| compound | space group | system | theory | remark | result |
|---|---|---|---|---|---|
| WMoAl2N4 | P3m1 | (11-20) surface, 6.0 Å film | r²SCAN+SOC | - | calculated band gap 0.6 eV |
| (11-20) NaCrSe2 surface | R3m | film 9.3 angstroms in thickness | DFT (r2SCAN) | - | largest spin moment on one atom 3.130 μB |
| Mg3CdSe4 | P-43m | - | WC | doubtful: it includes the strain energy of another functional's geometry | energy of mixing from CdSe and MgSe in the F-43m structure 0.943 meV/atom |
| Ta7VC8 | P-1 | neutral missing tantalum atom (site 4 of 4), 32-atom host supercell | DFT (r2SCAN) | - | mean outward shift of the defect site's first shell of neighbours 0.034 Å; largest shift of a host atom 0.179 Å |
| Mg5HgO6 | C2/m | - | r²SCAN+D3(BJ) | - | mean distance from Hg to its 2 nearest neighbours 2.280 Å; mean distance from Mg to its 2 nearest neighbours 2.088 Å |
| Sn3S4Se2 | R3 | sheet, 3 layers | DFT (LDA) | doubtful | electron affinity 5.4 eV |
| (10-10) IrPd2Te6 surface | P-31m | film 12.3 angstroms in thickness | DFT (r2SCAN) | - | mean distance to the nearest neighbour 2.623 Å; distance between the film's outermost nuclei 9.649 Å; shortest distance between two atoms 2.601 Å |
| VHfTaC3 | I4mm | - | DFT-PBEsol | - | elastic constant C33 638.9 GPa; elastic constant C44 176.5 GPa; Poisson's ratio (Hill average) 0.215; longitudinal speed of sound in a polycrystal 7.022 km/s; transverse speed of sound in a polycrystal 4.232 km/s; elastic Debye temperature 631.9 K |
| Sn2GeSi | P21/m | (010) surface, 6.4 Å film, hydrogen-capped | vdW-DF2 | - | electron affinity 4.0 eV |
| B2 CoAl | Pm-3m | zinc atom occupying a cobalt lattice site, sublattice concentration 1/16 | DFT (r2SCAN) | - | substitution energy 1.7 eV |
| HfMoSi | Pnma | - | DFT (LDA) | doubtful: it includes the strain energy of another functional's geometry | energy of formation -0.7 eV/atom |
| K2WO3S | P-1 | niobium atom occupying a tungsten lattice site, sublattice concentration 1/4 | hybrid DFT (HSE06) | - | calculated widest gap near the Fermi level 2.584 eV; calculated gap between filled and empty levels 1.910 eV; net spin moment of the cell 1 μB; largest spin moment on one atom 0.465 μB |
| Pb4S3Se | Cmmm | phosphorus atom occupying a sulfur lattice site (site 3 of 3), sublattice concentration 1/12 | hybrid DFT (HSE06) | - | substitution energy 2.1 eV |
| Hg2Mg3STe3Se | Pm | - | hybrid DFT (HSE06) | - | calculated band gap 0.2 eV |
| W3B2 | P4/mbm | phosphorus atom occupying a boron lattice site, sublattice concentration 1/12 | DFT (r2SCAN) | - | density of states within about 0.4 eV of the Fermi level 0.443 states/eV per atom |
| CoPd2 | C2/m | - | DFT (r2SCAN) | - | volume 14 Å³/atom |
| SnZnHg2S4 | P-42m | - | hybrid DFT (HSE06) | - | volume 26 Å³/atom |
| sodalite-type Mg4P6N12S | - | silver atom occupying a magnesium lattice site, 12.5% Ag substitution | DD-RSH-CAM | - | net spin moment of the cell 1 μB; largest spin moment on one atom 0.285 μB |
| MnRu2Al5 | I4/mmm | - | DFT-PBEsol | - | density 6.073 g/cm³; mean distance to the nearest neighbour 2.544 Å; lattice constant a 4.348 Å; lattice constant c 22.67 Å; mean distance from Mn to its 8 nearest neighbours 2.566 Å; mean distance from Ru to its 8 nearest neighbours 2.563 Å |
| (110) Pb5S3Se2 surface | C2/m | film 8.0 angstroms in thickness | DFT (LDA) | - | ionization energy 4.9 eV |
| (11-20) LiLuSTe surface | P3m1 | film 8.2 angstroms in thickness | DFT (LDA) | doubtful: it includes the strain energy of another functional's geometry | surface energy 0.7 J/m2 |
| (110) Ru4IrNiAl4 surface | P4mm | film 8.3 angstroms in thickness | MS-PBEl | - | density of states within about 0.2 eV of the Fermi level 0.942 states/eV per atom |
| (010) Zr3B4 surface | Immm | film 8.8 angstroms in thickness | hybrid DFT (HSE06) | - | work function 4.1 eV |
| RbCl | R3m | sulfur atom occupying a chlorine lattice site (site 2 of 2), 25% S substitution | LAK | - | net spin moment of the cell 1 μB |
| (110) Hf3Zr2C2N3 surface | I4mm | film 6.8 angstroms in thickness | r²SCAN+SOC | - | density of states within about 0.2 eV of the Fermi level 0.226 states/eV per atom |
| InGaAl2B2As6 | Pm | - | DFT (r2SCAN) | - | mean electron mass 0.27 m_e |
| HfZr2O | C2/c | - | DFT (r2SCAN) | - | mean distance from Zr to its 2 nearest neighbours 2.272 Å; mean distance from Hf to its 2 nearest neighbours 2.233 Å |
| Na3TeH | P63/mmc | sulfur atom occupying a tellurium lattice site, sublattice concentration 1/6 | HLE17 | - | calculated widest gap near the Fermi level 3.398 eV; calculated gap between filled and empty levels 3.398 eV |
| (010) Ta2Pd surface | Fmmm | film 12.8 angstroms in thickness | r²SCAN+SOC | - | work function 4.3 eV |
| (110) TiNbC2 surface | P4/mmm | film 8.8 angstroms in thickness | PET-MAD-S 1.6 (machine-learned potential) | - | surface energy 1.7 J/m2 |
| Hf3Ti2Sb3 | P63/mcm | neutral Hf-on-Ti antisite, 32-atom cell | DFT (r2SCAN) | - | mean outward shift of the defect site's first shell of neighbours 0.043 Å; largest shift of a host atom 0.045 Å |
| AmI2 | P21/c | selenium atom occupying an iodine lattice site (3-fold site), sublattice concentration 1/16 | DFT (r2SCAN) | - | net spin moment of the cell 55 μB; largest spin moment on one atom 6.702 μB |